First-principles data

1. substitutional F at the O site in an amorphous HfO₂ stack between TiN(001) electrodes with 5.2 extra O/nm², mixed Hf/Ti site (1 Hf, 1 Ti), 1.9 Å from the electrode's outermost plane at interface 1, 8.6×10¹³ cm⁻²: DFT (PBEsol) (remark: one site in one model; only its sign was checked against measurements) electron injection barrier shift (positive = EWF increase) -0.09 eV
2. Si-for-Hf substitution in a metal-insulator-metal structure of monoclinic HfO₂(010) with W(110) contacts and 5.6 nm⁻² of excess O, 2.0 Å from the electrode surface plane at interface 1, coordinated by 6 O, 9.4×10¹³ cm⁻²: DFT (PBEsol) (remark: one site in one model; includes another atom's leaving its site; includes a wider rearrangement of the stack; another form of the defect shifts it differently; only its sign was checked against measurements) electron injection barrier shift (positive = EWF increase) 0.23 eV
3. Si in place of Hf in the a-HfO₂ stack between Ti₃AlC(001) electrodes, 3.2 Å from the electrode's outer plane at interface 1, in the amorphous HfO2, at a site bonded to 1 Al + 5 O, 7.2×10¹³ per cm²: HSE06 hybrid DFT (remark: one site in one model; another form of the defect shifts it differently; run without spin; only its sign was checked against measurements) electron injection barrier shift (positive = EWF increase) -0.30 eV
4. Al_Hf in the TaN(001)/a-HfO₂/TaN(001) stack with 4.8 excess O per nm², mixed N/O site (1 N, 6 O), 2.7 Å from the electrode's outermost plane at interface 1, 8.0×10¹³ cm⁻²: r2SCAN meta-GGA (remark: one site in one model; includes a wider rearrangement of the stack; only its sign was checked against measurements) electron injection barrier shift (positive = EWF increase) 0.11 eV
5. H on O's site in a stack of amorphous HfO2 between Ru(0001) electrodes, 1.0 Å from the electrode's outer plane at interface 1, at a site bonded to 3 Hf + 1 Ru, 10.5×10¹³ per cm²: r2SCAN meta-GGA (remark: one site in one model; the defect moves or rebonds away from this site; only its sign was checked against measurements) electron injection barrier shift (positive = EWF increase) -0.19 eV
6. Al_Si in the Mo(110)/a-SiO₂/Mo(110) stack with 1.8 excess O per nm², 4-fold O-coordinated site in a-SiO₂, 3.2 Å from the electrode's outermost plane at interface 1, 8.9×10¹³ cm⁻²: r2SCAN meta-GGA (remark: one site in one model; includes a wider rearrangement of the stack; only its sign was checked against measurements) electron injection barrier shift (positive = EWF increase) 0.25 eV
7. Ti vacancy in a stack of orthorhombic Hf0.5Zr0.5O2 between TiN(111) electrodes with 5.6 more O per nm², electrode surface layer at interface 1, local coordination 3×N + 3×O, areal concentration 6.3×10¹³ cm⁻²: DFT (PBEsol) (remark: one site in one model; the oxide holds a little charge at the Fermi level; only its sign was checked against measurements) electron injection barrier shift (positive = EWF increase) 0.08 eV
8. Al on W's site in a stack of amorphous Al2O3 between W(110) electrodes with 6.2 more O per nm², in the electrode's outer plane at interface 1, at a site bonded to 2 O + 6 W, 8.8×10¹³ per cm²: LAK (remark: one site in one model; includes a wider rearrangement of the stack; another form of the defect shifts it differently; only its sign was checked against measurements) electron injection barrier shift (positive = EWF increase) 0.68 eV
9. C at O's lattice site in an m-HfO₂(010) stack between Pt(111) electrodes, mixed Hf/Pt site (2 Hf, 1 Pt), 1.3 Å from the electrode's outermost plane at interface 1, 9.4×10¹³ cm⁻²: LAK (remark: one site in one model; the defect moves or rebonds away from this site; run without spin; only its sign was checked against measurements) electron injection barrier shift (positive = EWF increase) -0.19 eV
10. F on O's site in a stack of orthorhombic Hf0.5Zr0.5O2 between W(001) electrodes with 6.0 more O per nm², mixed Hf/W site (1 Hf, 2 W), 1.9 Å from the electrode's outermost plane at interface 2, 7.5×10¹³ cm⁻²: HSE06 hybrid DFT (remark: one site in one model; only its sign was checked against measurements) electron injection barrier shift (positive = EWF increase) -0.06 eV
11. Si on Mo's site in a stack of monoclinic HfO2(010) between Mo(110) electrodes with 5.6 more O per nm², in the electrode's outer plane at interface 1, at a site bonded to 9 Mo + 2 O, 9.4×10¹³ per cm²: HSE06 hybrid DFT (remark: one site in one model; includes another atom's leaving its site; another form of the defect shifts it differently; includes a wider rearrangement of the stack; only its sign was checked against measurements) electron injection barrier shift (positive = EWF increase) 0.01 eV
12. O_i in an Ru(0001)/a-Al₂O₃/Ru(0001) stack, in the electrode, 3.5 Å from interface 1, 10.5×10¹³ cm⁻²: LAK (remark: one site in one model; only its sign was checked against measurements) electron injection barrier shift (positive = EWF increase) -0.02 eV